Computed values

Task: estimate the r2SCAN result for half-Heusler ScPtBi.
Answer: reflectivity (450 nm) 52 %, reflectivity (550 nm) 49 %, reflectivity (633 nm) 49 % and reflectivity (650 nm) 49 %